Simulation summary

We ran r²SCAN with HSE06 band edges on a Co substitutional on Ba in tetragonal BaTiO<sub>3</sub> (space group P4mm, tetragonal) (using elemental reference phases for the atomic chemical potentials) (remark: the perfect host is probably unstable at 0 K; not checked against measurements) and found that its formation energy with Fermi level in mid gap is 5.43 eV and its most stable charge with Fermi level in mid gap is 1 e.

We ran rev-vdW-DF2 with HSE06 band edges on a Sn substitutional on As in monoclinic As<sub>2</sub>Se<sub>3</sub> (at the 4e position coordinated by 3 Se atoms, mean bond length 2.42 Å, using elemental reservoirs) (remark: not checked against measurements) and found that its formation energy with Fermi level in mid gap is -0.09 eV and its most stable charge with Fermi level in mid gap is -1 e.

We ran rev-vdW-DF2 with HSE06 band edges on Bi on Si's site in 3C-SiC (space group F-43m) (with the pure elements as reservoirs) (remark: not converged with the cell's size; not checked against measurements) and found that its formation energy with Fermi level in mid gap is 5.04 eV and its most stable charge with Fermi level in mid gap is 1 e.

We ran r²SCAN with HSE06 band edges on a B substitutional on Cd in zinc-blende CdS (space group F-43m, cubic) (using elemental reference phases for the atomic chemical potentials) (remark: not checked against measurements) and found that its formation energy with Fermi level in mid gap is 1.71 eV and its most stable charge with Fermi level in mid gap is 1 e.